We ran r2SCAN+rVV10 on Au1 Cu2 In2 Ni1 Zr2 [P-4m2] and found that its electronic DOS in a window of about ±0.2 eV centered on the Fermi energy is 0.219 states/eV per atom.

We ran r2SCAN on Ba2CaTaO6 [C2/m] (-0.5% biaxial strain in the (001) plane) and found that its electronic DOS in a window of about ±0.2 eV centered on the Fermi energy is 0.947 states/eV per atom, its E(ε) − E(0) is 0.520 meV atom⁻¹ and its average in-plane stress (tensile positive) is -0.854 GPa.

In experiments on Ag2Se (P212121), the electron mass is 0.12 m_e. We ran PBEsol on silver selenide (Ag2Se) [Pn-3m] and found that its conduction-band effective mass is 0.26 m0.

We ran PBEsol on Au1 B1 Ge1 S4 [I-4] (fixed AgBGeS4 cell) and found that its B_0 is 60 GPa.